Computed values

Within Hartree-Fock, CoMnO₃ (R3̄) is found to have a highest spin moment of any atom of 3.096 μB.
Within HISS, La₃Cu₂BiO₈ (P4mm) is found to have a highest spin moment of any atom of 0.021 μB.
Bismuth at the copper position in rhombohedral ScCuO₂ (1 in every 7 substituted) was studied in mBJ (remark: doubtful: differences from other cells or methods may come from unequal k-meshes, smearings or other settings), where its highest spin moment of any atom equals 0.691 μB.
Pb substituting for Li in LiMnO2 (Fddd) (1 in 8) was studied in DFT (PBEsol) (remark: doubtful: two programs disagree under PBEsol), where its highest spin moment of any atom equals 4.097 μB.
A neutral As vacancy in Zr3Ni4Sb2As2 (Fmm2) (33-atom cell) was studied in r2SCAN+rVV10, where its highest spin moment of any atom equals 0.121 μB.
In the lab, YCrO3 (Pnma) shows an ordered moment of 2.96 μB (for Cr, 4.2 K). Within DFT (r2SCAN), YCrO3 (Pnma) (remark: not the ground state) is found to have a highest spin moment of any atom of 2.824 μB.
Rb₂KMnF₆ (I4/m) was studied in DFT (PBEsol), where its highest spin moment of any atom equals 3.328 μB.
Boron at the germanium position (site 3 of 4) in a sheet of Ge₄SSe₃ (1 in every 16 substituted) was studied in HISS, where its highest spin moment of any atom equals 0.178 μB.
InCoF₆ (R3̄) was studied in r2SCAN+rVV10, where its highest spin moment of any atom equals 3.211 μB.
Within DFT (r2SCAN), UWB₄ (Cmmm) (remark: doubtful) is found to have a highest spin moment of any atom of 1.744 μB.
Within DFT (PBEsol), Eu₂H₃Br(112̄0) (P3̄m1) (4.0 Å thick film) is found to have a highest spin moment of any atom of 6.646 μB.
Neutral hydrogen at an interstitial site in FrTl₂F₇ (Cmmm) (30-atom supercell) was studied in r2SCAN-L (remark: doubtful: differences from other cells or methods may come from unequal k-meshes, smearings or other settings), where its highest spin moment of any atom equals 0.363 μB.
Within WC, K substituting for Ba (site 2 of 2) in Ba3ZrFe2O9 (P-3m1) (1 in 9) (remark: doubtful: the cells may differ in a second way, such as a distortion that only some of them made, so their differences needn't come from the stated change) is found to have a highest spin moment of any atom of 3.763 μB.
Within PBEsol+U, gold at the copper position in CuPbF₆ (P1̄) (1 in every 4 substituted) is found to have a highest spin moment of any atom of 0.789 μB.
Within mTASK, MnCl₂Br₂ (P1̄) is found to have a highest spin moment of any atom of 3.638 μB.
Within r2SCAN+rVV10, K2MnI5 (I4mm) is found to have a highest spin moment of any atom of 4.104 μB.
A 2D sheet of MnTe₂S₆ (C2/m) (layer number N = 1) was studied in DFT (LDA), where its highest spin moment of any atom equals 2.700 μB.
Tellurium at the antimony position in Ba₄SbBiO (I4mm) (1 in every 5 substituted) was studied in B1WC, where its highest spin moment of any atom equals 0.012 μB.
Within SOGGA, melilite-type Ba₂CuGe₂O₇(100) (4.2 Å thick film) is found to have a highest spin moment of any atom of 0.518 μB.
Within rev-vdW-DF2+U, a 2D sheet of UO₂Br (Cmcm) (2 ML) is found to have a highest spin moment of any atom of 1.078 μB.
Within PBEsol+U, LaMnF5 (C2/c) (remark: not the ground state) is found to have a highest spin moment of any atom of 4.698 μB.
Cs₂NaFeBr₆ (I4/mmm) was studied in MS-B86bl (remark: not the ground state), where its highest spin moment of any atom equals 3.920 μB.
VOF(001) (P4₁2₁2) (12.1 Å thick film) was studied in hybrid DFT (HSE06), where its highest spin moment of any atom equals 1.652 μB.
Within TASK, RbKMnF₆ (F4̄3m) is found to have a highest spin moment of any atom of 2.962 μB.
Cu3O2F2 (P21/c) was studied in MS-B86bl, where its highest spin moment of any atom equals 0.693 μB.
A thin (112̄0)-oriented layer of Ho₂CF₂ (≈7 Å thick, Ho → Y substitution at the outermost Ho sites) was studied in hybrid DFT (HSE06), where its highest spin moment of any atom equals 3.959 μB.
Within DFT (PBEsol), germanium at the oxygen position (next to 2 V) in cubic HfV₂O₇ (Pa3̄) (1 in every 28 substituted) (remark: doubtful: differences from other cells or methods may come from unequal k-meshes, smearings or other settings) is found to have a highest spin moment of any atom of 0.440 μB.
Gold at the copper position in kaliochalcite (KH₃Cu₂S₂O₁₀) (1 in every 4 substituted) was studied in r2SCAN+D3(BJ), where its highest spin moment of any atom equals 0.723 μB.
Ba3Hf2MnO9 (P-3m1) was studied in DFT (r2SCAN), where its highest spin moment of any atom equals 2.647 μB.
BaV₂F₆ (P3̄1m) was studied in DFT (PBEsol) (remark: not the ground state), where its highest spin moment of any atom equals 2.365 μB.
Within DFT (PBEsol), gold at the cobalt position in CoOsF₆ (R3̄) (1 in every 4 substituted) is found to have a highest spin moment of any atom of 2.551 μB.
Within DFT (r2SCAN), FrRhF₆(112̄0) (R3̄) (12.0 Å thick film) is found to have a highest spin moment of any atom of 1.123 μB.